Calculations on TaRhIrPd [No. 47] with DFT (r2SCAN) yield a formation energy of -0.56 eV per atom.
With DFT (r2SCAN), we obtain for BaMn2PN [No. 63] a formation energy of -0.84 eV per atom.
With r²SCAN+rVV10, we obtain for SrGaBrCl2 [No. 11] a formation energy of -1.87 eV per atom.
Calculations on C3H4N4 [No. 14] with r²SCAN+rVV10 yield a formation energy of 0.04 eV per atom.
With DFT (r2SCAN), we obtain for ScTiNi4Ga2 [No. 187] a formation energy of -0.54 eV per atom.
Calculations on CsAgTeS3 [No. 14] with r²SCAN+rVV10 yield a formation energy of -0.53 eV per atom.
Calculations on RbAuC2 [No. 123] with DFT (r2SCAN) yield a formation energy of 0.13 eV per atom.
Calculations on NaLaMgH6 [No. 143] with DFT (r2SCAN) yield a formation energy of -0.45 eV per atom.
With DFT (r2SCAN), we obtain for Mg8IrAu2 [No. 12] a formation energy of -0.40 eV per atom.
Calculations on CuAu3In [No. 59] with DFT (r2SCAN) yield a formation energy of -0.09 eV per atom.
With DFT (r2SCAN), we obtain for MnPt9In2 [No. 123] a formation energy of -0.45 eV per atom.
With r²SCAN+rVV10, we obtain for Fe2VTe3 [No. 11] a formation energy of -0.28 eV per atom.